{"formula": "amorphous InGaZnO4 of low density (5.24 g/cm³)", "case": "Ga atom (bonded to 5 O at 1.88 to 2.09 Å), defect-free, quenched sample 1", "xc": "HSE06 on r²SCAN geometries", "remark": "such values missed their lab check; a learned potential made the glass; the sign means little, as η is near 1", "⁷¹Ga C_Q [MHz]": 27.2}